Calculated properties

Within transition-state theory on r²SCAN+rVV10, tetrakis(dimethylamido)zirconium adsorbed on a full inhibitor layer of butanethiol (bound by BuSH → C4H9S* + ½ H2; 6.1 per nm²), less one molecule per cell, on bare W(110) surface (in-plane cell area 1.48 nm²) (remark: not checked against measurements; the reference layer relaxed to a lower form; with estimated vibrations) is found to have a log10 of the rate constant of molecular desorption in s⁻¹ (150 °C) of 12.0.
Bis(N,N'-diisopropylacetamidinato)cobalt adsorbed on a full inhibitor layer of (dimethylamino)trimethylsilane (bound by SiMe3(NMe2) + H* → SiC3H9* + C2H7N; 0.7 per nm²) on methylated amorphous SiO2 as a model for SiOCH, with 2.8 Si–CH3 nm⁻² and 1.4 OH nm⁻² (in-plane cell area 1.45 nm²) was studied in transition-state theory on ωB97M-V//r²SCAN+rVV10 (remark: not checked against measurements; one patch of a glass that a learned potential made; the slab may have a lower form; with estimated vibrations), where its log10 of the rate constant of molecular desorption in s⁻¹ (150 °C) equals 9.5, its log10 of the rate constant of molecular desorption in s⁻¹ (250 °C) equals 11.5 and its log10 of the rate constant of molecular desorption in s⁻¹ (350 °C) equals 12.9.